Computed values

compound, space group, system, functional, surface energy σ [J/m²]
Te2SO7(1 0 0) slab, "Pmn21, no. 31", terminated by O over Te, r²SCAN+rVV10, 0.87
SrSi2B2O8, Pnma, "(001) surface, ending in 2 Si over 3 O", DFT (r2SCAN), 0.91
AgFe(SO4)2, C2/m, "(101) surface, ending in O over O and 2 O", r²SCAN+U, 0.39
Ti7NbN8, Fm-3m, "(110) surface, ending in half a plane of Ti4N4 over Ti3NbN4", DFT (r2SCAN), 2.89
Ce2NiGa10(1 0 7) slab, "I4/mmm, no. 139", terminated by Ga over 2 Ga, DFT (r2SCAN), 0.92
ScAsS3(1 0 3) slab, "Pnma, no. 62", "terminated by S over As, S, 2 S, S, ScS and ScAs", r²SCAN+rVV10, 0.26
K3P (tripotassium phosphide), "P63/mmc, no. 194", "(0001) surface plane, terminated by K over KP", r²SCAN+rVV10, 0.29
SrGa4(1 1 2) slab, "I4/mmm, no. 139", terminated by Ga over SrGa2, DFT (r2SCAN), 0.69
cubic hafnium tungstate(1 1 0) slab, -, "terminated by O (out of Hf2W2O5) over O, W, O, O, 2 O, O, Hf2W2O4 (out of Hf2W2O5) and O", DFT (r2SCAN), 0.62
MgNH, P6/m, "(10-10) surface, ending in H over MgN", DFT (r2SCAN), 0.55
Ba3Y(BO3)3(31-42) slab, "R-3, no. 148", "terminated by Ba (out of Ba3B3O4) over O, half a plane of O, half a plane of O, Ba2B3O4 (out of Ba3B3O4) and O", DFT (r2SCAN), 1.00
KC6O3NH2Cl2, P-1, "(001) surface, ending in Cl over H", r²SCAN+rVV10, 0.10
NiAs2O6, P-31m, "(10-12) surface, ending in O over As", r²SCAN+U, 0.92
ScVP(0 0 1) slab, "P4/nmm, no. 129", terminated by Sc over P, DFT (r2SCAN), 1.49
SrRhGeN(0 0 1) slab, "P4/nmm, no. 129", terminated by SrN over Ge, DFT (r2SCAN), 0.80
Na4P4O8N4H4·2H2O, C2/c, "(11-1) surface, ending in H (out of PONH3) over OH (out of NaO2NH2), H (out of NaO2H), O, NaO2 (out of NaO2H), NaONH (out of NaO2NH2), PH, Na, PONH2 (out of PONH3) and NaPO", DFT (r2SCAN), 0.36
InGeTe2(10-11) slab, "R-3m, no. 166", terminated by half a plane of Ge over Te, r²SCAN+rVV10, 0.43
Al3O3N(1 0 0) slab, "Pnma, no. 62", "terminated by half a plane of AlON over Al2O2, AlON and Al2O2", DFT (r2SCAN), 2.60
K4B10O15(OH)4, C2/c, "(110) surface, ending in half a plane of O over H, O (out of B2O5), B (out of KB2OH), O (out of 3 O), half a plane of B, 2 O (out of 3 O), KBOH (out of KB2OH), B2O4 (out of B2O5), BH, B, half a plane of O and K2BO3", DFT (r2SCAN), 0.41
rhombohedral GST-124(0001) slab, -, terminated by Te over Sb, r²SCAN+rVV10, 0.16
LuFe2Si2, I4/mmm, "(101) surface, ending in half a plane of Lu over Fe", DFT (r2SCAN), 2.07
BaC4O4 (barium squarate), "I4/mcm, no. 140", "(1 0 0) surface plane, terminated by 2 O over 2 C", DFT (r2SCAN), 0.33
Sr3MnN3, P63/m, "(10-11) surface, ending in Sr over SrN", DFT (r2SCAN), 0.81
CaMn(CO3)2, R-3, "(10-14) surface, ending in O over O and CaMnC2O2", r²SCAN+U, 0.51